HSE06 run on cubic GaP, Te-on-P substitution neighboring a vacancy on the Ga sublattice, global-minimum configuration found for each charge state (remark: not checked against measurements) finished: shift of the defect formation energy on -1.5% hydrostatic volume change, q = -1, Fermi level pinned at the valence band maximum = 0 meV, shift of the defect formation energy on +1.5% hydrostatic volume change, q = -1, Fermi level pinned at the valence band maximum = -16 meV, formation energy relative to the unstrained crystal at +2% biaxial strain in the (001) plane, most stable orientation, defect charge -1, Fermi energy at the valence band edge = -200 meV, change in defect formation energy at -1% strain under uniaxial stress along [110] for charge state -1, most favorable orientation, Fermi level at the VBM = -95 meV, change in defect formation energy at +1% strain under uniaxial stress along [110] for charge state -1, most favorable orientation, Fermi level at the VBM = -72 meV
HSE06 run on diamond cubic Si (Fd-3m), Au on Si's site next to interstitial Na, in its lowest form at each charge (remark: the spin is unsure) finished: ΔEf (q = 0) at a hydrostatic volume change ΔV/V0 = -1.5% = 148 meV, ΔEf (q = 0) at a hydrostatic volume change ΔV/V0 = +1.5% = -145 meV, strain-induced change in formation energy of the defect in charge state 0, most favourable orientation, (001) biaxial strain of -2% = 70 meV, strain-induced change in formation energy of the defect in charge state 0, most favourable orientation, (001) biaxial strain of +2% = -552 meV, change in defect formation energy at -1% strain under uniaxial stress along [110] for charge state 0, most favorable orientation = 4 meV, change in defect formation energy at +1% strain under uniaxial stress along [110] for charge state 0, most favorable orientation = -138 meV
HSE06 run on beta-Si3N4, Al-on-Si substitution neighboring an Al-on-Si substitution, global-minimum configuration found for each charge state (remark: the pair may not be bound; not checked against measurements) finished: shift of the defect formation energy on -1.5% hydrostatic volume change, q = -2, Fermi level pinned at the valence band maximum = 232 meV, shift of the defect formation energy on +1.5% hydrostatic volume change, q = -2, Fermi level pinned at the valence band maximum = -233 meV, ΔE_form (-2% biaxial strain, (001) plane, q = -2, EF at VBM) = 363 meV, ΔE_form (+2% biaxial strain, (001) plane, q = -2, EF at VBM) = -410 meV, change in defect formation energy at -1% strain under uniaxial stress along [100] for charge state -2, most favorable orientation, Fermi level at the VBM = 34 meV, change in defect formation energy at +1% strain under uniaxial stress along [100] for charge state -2, most favorable orientation, Fermi level at the VBM = -77 meV
HSE06 run on diamond (C), Be–vacancy pair, global-minimum configuration found for each charge state finished: ΔEf (q = 0) at a hydrostatic volume change ΔV/V0 = -1.5% = 0 meV, ΔEf (q = 0) at a hydrostatic volume change ΔV/V0 = +1.5% = -15 meV, strain-induced change in formation energy of the defect in charge state 0, most favourable orientation, (001) biaxial strain of -2% = -76 meV, strain-induced change in formation energy of the defect in charge state 0, most favourable orientation, (001) biaxial strain of +2% = -108 meV, change in defect formation energy at -1% strain under uniaxial stress along [110] for charge state 0, most favorable orientation = -92 meV, change in defect formation energy at +1% strain under uniaxial stress along [110] for charge state 0, most favorable orientation = -102 meV